[LAK + Boltzmann transport with a constant relaxation time] PtTe2 in P-3m1, r2SCAN structure (remark: the same calculation in r2SCAN missed its lab check on Hall coefficients for a constant mean free path; without dispersion, so weakly bound layers or chains may lie too far apart): ordinary weak-field Hall coefficient at 295 K (negative if electron-like) (field along a) = -7.58 ×10⁻¹⁰ m³/C, ordinary weak-field Hall coefficient at 295 K (negative if electron-like) (field along c) = -7.36 ×10⁻¹⁰ m³/C, ordinary weak-field Hall coefficient at 295 K (negative if electron-like) (averaged over directions) = -7.51 ×10⁻¹⁰ m³/C
[LAK + Boltzmann transport with a constant relaxation time] CsCl-type InRh, geometry optimized at the r²SCAN level (remark: the same calculation in r2SCAN missed its lab check on Hall coefficients for a constant mean free path; the lattice has imaginary phonons at 295 K in one or more functionals; the mean Hall coefficient's sign depends on the scattering that is assumed): ordinary weak-field Hall coefficient at 295 K (negative if electron-like) = 1.82 ×10⁻¹⁰ m³/C
[LAK + Boltzmann transport with a constant relaxation time] BaPdAs (barium palladium arsenide) in P-6m2, geometry optimized at the r²SCAN level (remark: the same calculation in r2SCAN missed its lab check on Hall coefficients for a constant mean free path; without dispersion, so weakly bound layers or chains may lie too far apart; so anisotropic that a polycrystal's value can lie far from the mean): ordinary weak-field Hall coefficient at 295 K (negative if electron-like) (field along a) = 3.69 ×10⁻¹⁰ m³/C, ordinary weak-field Hall coefficient at 295 K (negative if electron-like) (field along c) = 5.04 ×10⁻¹⁰ m³/C, ordinary weak-field Hall coefficient at 295 K (negative if electron-like) (averaged over directions) = 4.14 ×10⁻¹⁰ m³/C
[HSE06 + Boltzmann transport with a constant mean free path] Ni2HfSb (nickel hafnium antimonide) in P63/mmc, geometry optimized at the r²SCAN level (remark: the same calculation in r2SCAN missed its lab check; so anisotropic that a polycrystal's value can lie far from the mean): ordinary weak-field Hall coefficient at 295 K (negative if electron-like) (field along a) = 2.54 ×10⁻¹⁰ m³/C, ordinary weak-field Hall coefficient at 295 K (negative if electron-like) (field along c) = 5.29 ×10⁻¹⁰ m³/C, ordinary weak-field Hall coefficient at 295 K (negative if electron-like) (averaged over directions) = 3.46 ×10⁻¹⁰ m³/C
[PBEsol + Boltzmann transport with electron-phonon scattering] β′-AgZn in Pm-3m (remark: the same calculation in r2SCAN missed its lab check on Hall coefficients for a constant mean free path; may not be converged; the functionals disagree on the Hall coefficient's sign): ordinary weak-field Hall coefficient at 295 K (negative if electron-like) = 0.098 ×10⁻¹⁰ m³/C, phonon-limited Hall mobility at 295 K = 1.9 cm²/(V s)
[PBEsol + Boltzmann transport with a constant mean free path] BaPtSi3 (barium platinum silicide) in I4mm, geometry optimized at the r²SCAN level (remark: the same calculation in r2SCAN missed its lab check): ordinary weak-field Hall coefficient at 295 K (negative if electron-like) (field along a) = 0.950 ×10⁻¹⁰ m³/C, ordinary weak-field Hall coefficient at 295 K (negative if electron-like) (field along c) = 3.71 ×10⁻¹⁰ m³/C, ordinary weak-field Hall coefficient at 295 K (negative if electron-like) (averaged over directions) = 1.87 ×10⁻¹⁰ m³/C
[LAK + Boltzmann transport with a constant mean free path] MnP-type MoAs in Pnma, r2SCAN structure, axes b < a < c (remark: the same calculation in r2SCAN missed its lab check): ordinary weak-field Hall coefficient at 295 K (negative if electron-like) (field along a) = -5.55 ×10⁻¹⁰ m³/C, ordinary weak-field Hall coefficient at 295 K (negative if electron-like) (field along b) = -7.70 ×10⁻¹⁰ m³/C, ordinary weak-field Hall coefficient at 295 K (negative if electron-like) (field along c) = 1.91 ×10⁻¹⁰ m³/C, ordinary weak-field Hall coefficient at 295 K (negative if electron-like) (averaged over directions) = -3.78 ×10⁻¹⁰ m³/C
[r2SCAN + SOC + Boltzmann transport with a constant mean free path] L12 InZr3, geometry optimized at the r²SCAN level (remark: the same calculation in r2SCAN missed its lab check): ordinary weak-field Hall coefficient at 295 K (negative if electron-like) = 3.67 ×10⁻¹⁰ m³/C
[PBEsol + Boltzmann transport with a constant mean free path] La3Ga4Cl (lanthanum gallium chloride) in I4/mcm, geometry optimized at the r²SCAN level (remark: the same calculation in r2SCAN missed its lab check; the mean Hall coefficient's sign depends on the scattering that is assumed): ordinary weak-field Hall coefficient at 295 K (negative if electron-like) (field along a) = -5.26 ×10⁻¹⁰ m³/C, ordinary weak-field Hall coefficient at 295 K (negative if electron-like) (field along c) = 5.71 ×10⁻¹⁰ m³/C, ordinary weak-field Hall coefficient at 295 K (negative if electron-like) (averaged over directions) = -1.60 ×10⁻¹⁰ m³/C
[HSE06 + Boltzmann transport with a constant mean free path] copper cobalt sulfide in Fd-3m, geometry optimized at the r²SCAN level (remark: the same calculation in r2SCAN missed its lab check): ordinary weak-field Hall coefficient at 295 K (negative if electron-like) = 6.82 ×10⁻¹⁰ m³/C
[LAK + Boltzmann transport with a constant mean free path] LuCuSn intermetallic in P63mc, geometry optimized at the r²SCAN level (remark: the same calculation in r2SCAN missed its lab check; the mean Hall coefficient's sign depends on the scattering that is assumed; so anisotropic that a polycrystal's value can lie far from the mean): ordinary weak-field Hall coefficient at 295 K (negative if electron-like) (field along a) = -17.6 ×10⁻¹⁰ m³/C, ordinary weak-field Hall coefficient at 295 K (negative if electron-like) (field along c) = -0.381 ×10⁻¹⁰ m³/C, ordinary weak-field Hall coefficient at 295 K (negative if electron-like) (averaged over directions) = -11.8 ×10⁻¹⁰ m³/C
[HSE06 + Boltzmann transport with a constant mean free path] Heusler MgNi2In in Fm-3m, r2SCAN structure (remark: the same calculation in r2SCAN missed its lab check; the mean Hall coefficient's sign depends on the scattering that is assumed): ordinary weak-field Hall coefficient at 295 K (negative if electron-like) = 0.078 ×10⁻¹⁰ m³/C
[r2SCAN + Boltzmann transport with a constant relaxation time] ζ′-SnAu5, geometry optimized at the r²SCAN level (remark: this method missed its lab check on Hall coefficients for a constant mean free path; the mean Hall coefficient's sign depends on the scattering that is assumed): ordinary weak-field Hall coefficient at 295 K (negative if electron-like) (field along a) = -0.898 ×10⁻¹⁰ m³/C, ordinary weak-field Hall coefficient at 295 K (negative if electron-like) (field along c) = 0.226 ×10⁻¹⁰ m³/C, ordinary weak-field Hall coefficient at 295 K (negative if electron-like) (averaged over directions) = -0.523 ×10⁻¹⁰ m³/C
[r2SCAN + SOC + Boltzmann transport with a constant mean free path] Pd5Cu5B2 (palladium copper boride) in F-43m, geometry optimized at the r²SCAN level (remark: the same calculation in r2SCAN missed its lab check; may not be converged): ordinary weak-field Hall coefficient at 295 K (negative if electron-like) = -2.15 ×10⁻¹⁰ m³/C
[r2SCAN + SOC + Boltzmann transport with a constant mean free path] La3Pt3Bi4 in I-43d, r2SCAN structure (remark: the same calculation in r2SCAN missed its lab check; without dispersion, so weakly bound layers or chains may lie too far apart): ordinary weak-field Hall coefficient at 295 K (negative if electron-like) = 2.36 ×10⁻¹⁰ m³/C
[PBEsol + Boltzmann transport with a constant relaxation time] CaPdCd2 intermetallic in Pnma, geometry optimized at the r²SCAN level, axis convention c < a < b (remark: the same calculation in r2SCAN missed its lab check on Hall coefficients for a constant mean free path; the mean Hall coefficient's sign depends on the scattering that is assumed): ordinary weak-field Hall coefficient at 295 K (negative if electron-like) (field along a) = -2.56 ×10⁻¹⁰ m³/C, ordinary weak-field Hall coefficient at 295 K (negative if electron-like) (field along b) = -1.38 ×10⁻¹⁰ m³/C, ordinary weak-field Hall coefficient at 295 K (negative if electron-like) (field along c) = 2.53 ×10⁻¹⁰ m³/C, ordinary weak-field Hall coefficient at 295 K (negative if electron-like) (averaged over directions) = -0.469 ×10⁻¹⁰ m³/C